Computed values

formula & symmetry & theory & total magnetic moment per atom [Bohr magnetons per atom] \\
\hline
MnFeGe2 & P6/mmm & DFT (r2SCAN) & 0.02 \\